| Formula | Symmetry | Case | Method | Remark | Result | experimental value |
|---|---|---|---|---|---|---|
| orthorhombic BiFeO₄ | Cmmm, #65 | neutral Bi-on-Fe antisite (Bi_Fe), 24-atom cell | OFR2 | - | density of states within about 0.4 eV of the Fermi energy 0.249 states/eV per atom; spin polarisation near the Fermi level -1.40 %; net spin magnetic moment per cell 13.5 Bohr magnetons; largest local spin magnetic moment μ_spin 3.884 Bohr magnetons | - |
| tetragonal Ni₂NbSi₂ | I4/mmm, #139 | substitutional Cu on the Ni site (Cu_Ni), 1 in 10 | HSE06 | - | density of states within about 0.4 eV of the Fermi energy 0.293 states/eV per atom | - |
| Ti2WMn3 | P4/mmm | Fe substituting for Mn (8-fold site), 8.33% Fe | PBEsol | doubtful | net spin magnetic moment per cell 0.835 Bohr magnetons; largest local spin magnetic moment μ_spin 0.267 Bohr magnetons | - |
| MgAlB4 | P6/mmm | (11-20) surface, 6.1 Å film | r²SCAN | - | calculated band gap 0.00 eV | bulk MgAlB4 (phase not stated): band gap = 0 eV (a metal, no gap) |
| rhombohedral Sn₂In₃AgS₈ | R3m, #160 | - | PBEsol | - | density of states within about 0.4 eV of the Fermi energy 0.145 states/eV per atom | - |
| monoclinic CoZrScSi₂ | C2/m, #12 | neutral Co-on-Zr antisite (Co_Zr), 30-atom cell, from the pure elements | PBEsol | - | energy of formation 2.92 eV | - |
| MnFe2Ni | P3m1 | (11-20) surface, 6.1 Å film | LDA | - | net spin moment 2.45 μB/atom | - |
| tetragonal SnGa₂Te | I4̄2d, #122 | - | PET-OMat-S (machine-learned potential) | - | bulk modulus 35 GPa | - |